formula	space group	system	functional	result
cubic MgY3N	Pm-3m	-	WC	density of states within about 0.2 eV of the Fermi level 1.084 states/eV per atom
hexagonal TaRh3	P63/mmc	-	HSE06	density of states within about 0.2 eV of the Fermi level 0.517 states/eV per atom
Hf3WN4	Cmmm	-	r²SCAN	density of states within about 0.2 eV of the Fermi level 0.270 states/eV per atom
tetragonal Ti4AuAg	P4/mmm	-	HSE06	density of states within about 0.2 eV of the Fermi level 0.327 states/eV per atom
Nb4Ag3	P6/mmm	-	MS-PBEl	density of states within about 0.2 eV of the Fermi level 0.948 states/eV per atom
Ba2CuO3	Immm	+0.75% biaxial strain in the (001) plane	GGA-PBEsol	density of states within about 0.2 eV of the Fermi level 0.115 states/eV per atom; energy relative to the unstrained cell 0.886 meV/atom; mean in-plane stress, positive in tension 1.124 GPa
orthorhombic Cu3Ni	Pmm2	-	HSE06	density of states within about 0.2 eV of the Fermi level 0.330 states/eV per atom; mean Fermi velocity 6.883 10⁵ m/s
CaCu5-type SrPt5	-	-	LDA	density of states within about 0.2 eV of the Fermi level 0.625 states/eV per atom
CoCuAl2	Imm2	-	GGA-PBEsol	density of states within about 0.2 eV of the Fermi level 0.358 states/eV per atom; mean Fermi velocity 4.780 10⁵ m/s; shear modulus (Hill average) 50.85 GPa; Young's modulus (Hill average) 137.8 GPa; Drude plasma energy (mean over directions) 4.570 eV; resistivity times mean free path, ρλ (mean over directions) 12.96 10⁻¹⁶ Ω m²
hexagonal SrPdSb	P-6m2	uniaxial strain ∥ [1-100]: +3%	r²SCAN	density of states within about 0.2 eV of the Fermi level 0.512 states/eV per atom; mean Fermi velocity 6.001 10⁵ m/s; energy relative to the unstrained cell 6.214 meV/atom; uniaxial stress, positive in tension 2.464 GPa
tetragonal MoPt2Au	P4/mmm	at the lattice parameters of MoPt2Cu	LDA+SOC	density of states within about 0.2 eV of the Fermi level 0.522 states/eV per atom
Al3Ru2	P-3m1	-	LDA	density of states within about 0.2 eV of the Fermi level 0.369 states/eV per atom